DFT results

At the TASK level, ordered Cd0.25Zn0.75Se (space group I-42m) shows a calculated Eg,dir^TASK − Eg,fund^TASK of 0.00 eV.
At the TASK level, AuSiP (space group R3m) shows a calculated Eg,dir^TASK − Eg,fund^TASK of 0.30 eV.
According to TASK, silver zinc gallium selenide (AgZn2GaSe4) (space group I-42m) has a calculated Eg,dir^TASK − Eg,fund^TASK of 0.00 eV.
According to TASK, In6TeO12 (space group R-3) has a calculated Eg,dir^TASK − Eg,fund^TASK of 0.00 eV.
At the TASK level, ordered Mg0.2Zn0.8Se (space group Cmc2_1) shows a calculated Eg,dir^TASK − Eg,fund^TASK of 0.00 eV.
At the TASK level, barium tin sulfide (BaSn3S4) (space group Pm) shows a calculated Eg,dir^TASK − Eg,fund^TASK of 0.00 eV.
At the TASK level, magnesium cadmium sulfide (MgCd2S3) (space group Cmc2_1) shows a calculated Eg,dir^TASK − Eg,fund^TASK of 0.00 eV.
According to TASK, rock-salt MgS (space group Fm-3m) has a calculated Eg,dir^TASK − Eg,fund^TASK of 1.41 eV.
At the TASK level, barium tin phosphide (BaSn2P2) (space group P4_2mc) shows a calculated Eg,dir^TASK − Eg,fund^TASK of 0.18 eV.
According to TASK, K2GeSe3 (space group P-1) has a calculated Eg,dir^TASK − Eg,fund^TASK of 0.09 eV.
According to TASK, magnesium mercury telluride (Mg2HgTe3) (space group Imm2) has a calculated Eg,dir^TASK − Eg,fund^TASK of 0.12 eV.
According to TASK, LiCdPO4 (space group Pna21) has a calculated Eg,dir^TASK − Eg,fund^TASK of 0.00 eV.